Task: estimate the DFT (r2SCAN) result for TiP2 (space group I4/mcm).
Answer: interband part of Im ε(ω) at a photon energy of 0.5 eV 0.34, interband part of Im ε(ω) at a photon energy of 0.75 eV 6.9, interband part of Im ε(ω) at a photon energy of 1 eV 18, interband part of Im ε(ω) at a photon energy of 1.25 eV 18, interband part of Im ε(ω) at a photon energy of 1.5 eV 17 and interband part of Im ε(ω) at a photon energy of 2 eV 20

Q: What does DFT (r2SCAN) give for Ba₂InAl (space group Amm2)?
A: The electronic density of states at the Fermi level N(EF) is 0.89 per eV per atom.

Task: estimate the DFT (r2SCAN) result for LaNiPdSnSb (space group P4/nmm).
Answer: average Bader volume of La 22.5 Å³, average Bader volume of Ni 16.5 Å³, average Bader volume of Pd 20.1 Å³, average Bader volume of Sn 22.7 Å³ and average Bader volume of Sb 24.3 Å³

Task: estimate the DFT (r2SCAN) result for BaZn₂F₇ (space group P2₁/c).
Answer: electronic density of states at the Fermi level N(EF) 0.43 per eV per atom

Q: What does DFT (r2SCAN) give for SrS₄O₁₃ (space group C2/c)?
A: The shear modulus G is 13.1 GPa, the Young's modulus is 33.8 GPa, the transverse contraction ratio is 0.29, the mass per unit volume is 2.89 g/cm^3, the bulk modulus B is 24.3 GPa and the universal elastic anisotropy (AU) is 3.1.

Q: What does r2SCAN + spin-orbit coupling give for Fe₄CoAl (space group P4/mmm)?
A: The magnetocrystalline anisotropy constant is -1.30 MJ/m³, the magnetic anisotropy energy (MAE) is -0.12 meV per magnetic atom and the total spin magnetisation (μ₀M_spin) is 1.97 T.

Task: estimate the DFT (r2SCAN) result for Y₂CoZn (space group Amm2).
Answer: volume per atom 22.0 Å^3/atom

Q: What does r2SCAN+U+rVV10 shifted to the HSE06 gap give for MnSn₂Br₆ (space group C2/m)?
A: The long-wavelength refractive index is 2.27, the electronic dielectric constant is 5.14, the index of refraction at 589 nm is 2.39, the long-wavelength birefringence is 0.067, the birefringence value (Δn) at λ = 589 nm is 0.078 and the Abbe's number is 13.

Task: estimate the DFT (r2SCAN) result for Ca₃Mg₉Rh₂ (space group Immm).
Answer: interband part of Im ε(ω) at a photon energy of 0.5 eV 115, interband part of Im ε(ω) at a photon energy of 0.75 eV 57, interband part of Im ε(ω) at a photon energy of 1 eV 33, interband part of Im ε(ω) at a photon energy of 1.25 eV 19, interband part of Im ε(ω) at a photon energy of 1.5 eV 14 and interband part of Im ε(ω) at a photon energy of 2 eV 9.4

Q: What does DFT (r2SCAN) give for Au₈SnSb₂ (space group P1̄)?
A: The Fermi-level DOS including spin-orbit effects is 0.37 per eV per atom.

Q: What does DFT (r2SCAN) give for Nb2Fe3Ge (space group P63/mmc) (remark: metallic, and in good metals electrons carry most of the heat)?
A: The K/μ is 1.89, the speed of sound (longitudinal) is 5.92 km s⁻¹, the transverse sound velocity is 3.30 km s⁻¹, the average sound speed v_avg is 3.67 km s⁻¹, the Debye temp. is 455 K and the theoretical minimum κL is 1.2 W/m-K.

Q: What does DFT (r2SCAN) give for La₂Co₄GaGe₃ (space group P4̄m2)?
A: The magnetic moment per atom is 0.00 μB/atom.

Task: estimate the r2SCAN+rVV10 result for C₅H₈N₆O (space group P2₁/c).
Answer: average Bader charge of C 1.08 e, average Bader charge of H 0.49 e, average Bader charge of O -1.29 e and average Bader charge of N -1.34 e

Q: What does DFT (r2SCAN) give for LiBa2B5O10 (space group P21/m)?
A: The formation energy per atom is -2.85 eV atom⁻¹.

Q: What does r2SCAN+rVV10 shifted to the HSE06 gap give for Cs₂GdYS₄ (space group P3̄m1)?
A: The long-wavelength refractive index is 2.18, the electronic dielectric constant is 4.77, the index of refraction at 589 nm is 2.29, the long-wavelength birefringence is 0.054, the birefringence value (Δn) at λ = 589 nm is 0.069 and the Abbe's number is 15.

Task: estimate the DFT (r2SCAN) result for CeIr₃Si₂ (space group P6/mmm).
Answer: average Bader charge of Ce 1.70 e, average Bader charge of Ir -1.25 e and average Bader charge of Si 1.03 e

Task: estimate the DFT (r2SCAN) result for BaIrSn₂Ge (space group I4mm).
Answer: average Bader charge of Ba 1.25 e, average Bader charge of Ir -1.32 e, average Bader charge of Sn 0.21 e and average Bader charge of Ge -0.35 e

Q: What does DFT (r2SCAN) give for AgCuAlF₆ (space group P3̄1c)?
A: The me* is 26.00 m0.

Task: estimate the r2SCAN+U result for GeWO₄ (space group C2/c).
Answer: volume per atom 12.7 Å^3/atom

Task: estimate the DFT (r2SCAN) result for Ca₃P₄O₁₃ (space group C2/c).
Answer: shear modulus G 29.0 GPa, Young's modulus 76.7 GPa, transverse contraction ratio 0.33, mass per unit volume 3.03 g/cm^3, bulk modulus B 68.9 GPa and universal elastic anisotropy (AU) 1.6

Task: estimate the DFT (r2SCAN) result for MoIrZn₂ (space group P4mm).
Answer: Mo 4d contribution to N(EF) in states per eV per Mo atom 0.81, Ir 5d contribution to N(EF) in states per eV per Ir atom 0.33 and Zn 3d contribution to N(EF) in states per eV per Zn atom 0.010

Task: estimate the r2SCAN+rVV10 result for CrZr3Te8 (space group R-3m).
Answer: electronic density of states at the Fermi level N(EF) 0.26 per eV per atom

Task: estimate the DFT (r2SCAN) result for K₃ScMo₃O₁₂ (space group Pca2₁).
Answer: formation energy relative to the convex hull 1 meV atom⁻¹, E_coh 5.50 eV atom⁻¹ and mass per unit volume 3.06 g/cm^3

Task: estimate the DFT (r2SCAN) result for Mg14ZnIn (space group P4/mmm).
Answer: unscreened Drude plasma energy 7.28 eV, lowest bulk plasmon energy 11.10 eV, localized surface plasmon resonance quality factor −ε1/ε2 at 633 nm 3.0, solar absorptance of an opaque sample 10 %, VLT (10 nm film) 23 % and width of the photon-energy range with hyperbolic dispersion 0.00 eV